Simulation summary

With r2SCAN+rVV10, we obtain for K₂Hg₆Sn (P-3m1) a ΔEf of -0.23 eV atom⁻¹. With r2SCAN+rVV10, we obtain for a (101)-oriented surface of PtTe (P4₂/m) an E_surf of 0.96 J/m^2. With r2SCAN, we obtain for a (101)-oriented surface of Cu₂BeSnS₄ (I-4) (remark: may be polar) an E_surf of 0.59 J/m^2. Calculations on AlSbO₄ (I4₁md) with r2SCAN yield a density of 5.76 g cm⁻³, an energy relative to competing phases of -110 meV/atom and an E_coh of 5.23 eV atom⁻¹. Calculations on Al₂SiS (I-42d) with the study of doping limits (r2SCAN, against HSE06's band edges) yield a CBM energy minus n-type Fermi-level pinning energy of -0.22 eV, a p-type pinning energy relative to the VBM of 0.63 eV and a higher of the two doping limits, each measured into the gap from its band edge of 0.63 eV. With r2SCAN, we obtain for Tb3Ni4As4 (Immm) (remark: 4f levels left out) a calculated band gap Eg of 0.00 eV. Calculations on a (010)-oriented surface of ordered MgGa₂SiAs₃.₈₇₅P₀.₁₂₅ (Cm) with r2SCAN yield an E_surf of 0.72 J/m^2. With r2SCAN+rVV10, we obtain for Cr3Si-type Ti₃Pt (remark: the magnetic order is undecided) a net magnetization of 0.12 μ_B/atom.